First-principles data

Compound & Symmetry & System & Theory & Result \\
\hline
Zr$_2$TiAu & #123 & (110)-oriented surface, film 8.8 angstroms in thickness & HSE06 hybrid DFT & work function 3.92 eV \\
MoIr2Al8 & Immm & neutral O interstitial, 44-atom cell & r2SCAN+rVV10 & density of states within about 0.4 eV of the Fermi level 0.229 states/eV per atom \\